Crystal; Space group; Case; Functional; Result
Ca8As5Se; I-4; neutral interstitial C, 28-atom cell; BLYP; density of states within about 0.4 eV of the Fermi level 0.206 states/eV per atom
La2Rh3Ge; P63/mmc; -; hybrid DFT (HSE06); density of states within about 0.4 eV of the Fermi level 0.528 states/eV per atom
HfZr2CrN4; I-4m2; neutral Zr-on-Hf antisite, 32-atom cell; v2-sregTM; "density of states within about 0.4 eV of the Fermi level 0.361 states/eV per atom; spin polarisation near the Fermi level 27.63 %; net spin moment of the cell 11.97 μB; largest spin moment on one atom 2.933 μB"
Sr5Ga2Al3Sn; P-6m2; -; DFT (r2SCAN); density of states within about 0.4 eV of the Fermi level 0.328 states/eV per atom
U2Ni12P7; P-6; -; DFT (LDA); "density of states within about 0.4 eV of the Fermi level 1.066 states/eV per atom; spin polarisation near the Fermi level 27.04 %; largest spin moment on one atom 1.407 μB"
ZrTi3NbN5; R3m; neutral Zr antisite on the Ti site (site 1 of 3), 40-atom cell; r²SCAN+D3(BJ)-ATM; density of states within about 0.4 eV of the Fermi level 0.379 states/eV per atom
TaW3SSe7; Cm; neutral Se monovacancy (site 2 of 7), 24-atom cell; rVV10; density of states within about 0.4 eV of the Fermi level 0.165 states/eV per atom
LaPdGaN; P4/nmm; neutral Pd vacancy, 32-atom cell; TM; density of states within about 0.4 eV of the Fermi level 0.367 states/eV per atom